First-principles data

At the rigid-ion Morse (force field) level, Ba2ZrSnO6 [P4/mmm] (biaxially strained by -1.2% in the (001) plane) shows a volume of 14.2 Å³/atom.
According to PBEsol, Hf4AuCuAl6 [C2/m] (biaxially strained by +1% in the (001) plane) has a volume of 16.9 Å³/atom.
At the PBEsol level, Ge2Si3C3Sn2 [R3m] shows an electronic DOS in a window of about ±0.2 eV centered on the Fermi energy of 0.179 states/eV per atom.
According to PBEsol, NbMoS2Se2 [P3m1] (+1.6% biaxial strain parallel to (0001), zero out-of-plane strain) has a theoretical Eg of 0.00 eV.
According to SevenNet-l3i5 (machine-learned potential), ScSbO4 [I-4] has a heat of formation of -2.07 eV per atom.
At the PBEsol level, half-Heusler MgCuBi [F-43m] (remark: without LO-TO splitting) shows a highest optical phonon frequency at Γ of 196 cm⁻¹.
At the LAK level, TaAs [I41md] shows a theoretical Eg of 0.00 eV.
At the PBEsol level, Mo5B6 [Cmmm] (+3% biaxial strain parallel to (001), zero out-of-plane strain) (remark: doubtful: the average over energy may be far from the value at the Fermi level itself, and can even change the other way) shows an electronic DOS in a window of about ±0.4 eV centered on the Fermi energy of 0.429 states/eV per atom.
According to r2SCAN+D3(BJ), Se [P3121] (-2% biaxial strain in the (0001) plane) (remark: doubtful: it relaxed to a cell whose proportions differ from the given one's by over 8%) has a theoretical Eg of 0.95 eV. Experiment gives unstrained Se (P3121) a band gap of 1.8 eV (0 K).
At the LAK level, TiSi2GeO8 [P-1] (at 12 GPa) shows a theoretical Eg^dir of 2.386 eV.
At the PBEsol level, Ge9Si7 [Pm] (biaxially strained by +2.4% in the (100) plane) shows a lattice parameter along the a axis of 6.719 Å, a lattice parameter b of 4.032 Å, a lattice constant c of 13.21 Å, a D_calc of 3.945 g/cm^3, an average nearest-neighbor distance ⟨dNN⟩ of 2.413 Å and a minimum first-shell coordination distance d_min of Si of 2.389 Å.
According to LDA, TaNbO5 [Pmn21] has a theoretical Eg of 1.95 eV.